First-principles data

Q: What does RPBE give for CsPbCl3 (R3m) (-0.5% biaxial strain in the (0001) plane)?
A: The calculated band gap is 1.90 eV.

Task: estimate the SevenNet-0 (machine-learned potential) result for Ni$_{7}$FeMn$_{6}$ (P4/mmm) (remark: doubtful: it relaxed to a cell whose proportions differ from the given one's by over 8%).
Answer: elastic constant C44 65.04 GPa, Poisson's ratio (Hill average) 0.396, longitudinal speed of sound in a polycrystal 4.802 km/s, transverse speed of sound in a polycrystal 1.991 km/s and elastic Debye temperature 291.1 K

Q: What does rigid-ion Morse (force field) give for SnTiSr$_{2}$O$_{6}$ (Fm-3m) (biaxially strained by -1% in the (001) plane)?
A: The volume is 12.6 Å³ per atom.

Task: estimate the GGA-PBEsol result for Si$_{3}$C$_{5}$ (P-43m).
Answer: lowest optical phonon at the zone centre (negative if imaginary) 372.5 cm⁻¹

Task: estimate the GGA-PBE result for Na2TaNbO6 (R3) (remark: doubtful).
Answer: hole mass (harmonic mean over directions) 3.323 m_e

Task: estimate the HSE06@PBE result for HfCdO$_{3}$ (R32).
Answer: calculated smallest direct gap 4.224 eV

Q: What does r²SCAN give for Li2In2SeS3 (C2)?
A: The transverse speed of sound in a polycrystal is 2.162 km/s and the elastic Debye temperature is 250.7 K.

Task: estimate the r²SCAN result for Hf$_{2}$ScKO$_{6}$ (Amm2) (remark: doubtful: it includes the strain energy of another functional's geometry).
Answer: formation energy -3.45 eV per atom

Task: estimate the r²SCAN result for BiRuTi2O6 (R3).
Answer: density of states within about 0.2 eV of the Fermi level 0.321 states/eV per atom

Q: What does GGA-PBEsol give for RuPbO$_{3}$ (I4/mcm) (remark: doubtful)?
A: The formation energy is -1.05 eV per atom.

Task: estimate the MACE-MPA-0 (machine-learned potential) result for BaSrZrHfO6 (F-43m).
Answer: volume 14.8 Å³ per atom

Task: estimate the GGA-PBE result for Mg$_{2}$CaSb$_{2}$ (P-3m1).
Answer: bulk modulus 40 GPa

Q: What does LDA give for Ti$_{2}$N$_{2}$O (Cmc2$_{1}$)?
A: The calculated band gap is 2.02 eV.

Task: estimate the rigid-ion Morse (force field) result for Zr$_{2}$SrBaO$_{6}$ (P4/mmm) (+1.6% strain applied along the [001] axis).
Answer: energy relative to the unstrained cell 3.930 meV/atom and uniaxial stress, positive in tension 5.238 GPa

Task: estimate the GFN1-xTB (tight binding) result for NiCo$_{2}$Si$_{6}$ (I4/mmm) (biaxially strained by -2% in the (001) plane).
Answer: volume 13.9 Å³ per atom

Task: estimate the GGA-PBEsol result for Zr$_{2}$CaSrO$_{6}$ (P4/mmm).
Answer: mean electron effective mass 0.50 electron masses

Task: estimate the SevenNet-0 (machine-learned potential) result for Co$_{6}$ZrHfB (P4mm) (remark: doubtful: it relaxed to a cell whose proportions differ from the given one's by over 8%).
Answer: lowest optical phonon at the zone centre (negative if imaginary) 85.18 cm⁻¹

Task: estimate the GGA-PBEsol result for Pb2TiZrO6 (P4/mmm).
Answer: volume 13.1 Å³ per atom

Task: estimate the optB88-vdW result for NbSiC2 (P-4m2).
Answer: formation energy 0.18 eV per atom

Q: What does PBE+U give for Mn$_{3}$Tl$_{2}$O$_{7}$ (P-1)?
A: The formation energy is -1.65 eV per atom.

Q: What does rVV10 give for PtTaSe$_{4}$ (P2/m) (same cell size and shape as TiPtSe$_{4}$)?
A: The mean distance to the nearest neighbour is 2.589 Å and the mean distance from the Ta site to its 6 nearest neighbours is 2.621 Å.

Q: What does r²SCAN give for Co$_{2}$BeSi (Fm-3m) (same cell size and shape as MnCo$_{2}$Si)?
A: The net magnetic moment is 0.11 μB per atom.

Task: estimate the LDA result for OsCaO$_{3}$ (I4/mcm).
Answer: density of states within about 0.2 eV of the Fermi level 0.551 states/eV per atom

Q: What does GGA-PBEsol give for ZnMg$_{2}$O$_{3}$ (I4/mmm) (under biaxial strain of +1.6% in the (001) plane, other dimensions fixed)?
A: The static dielectric constant is 16.1.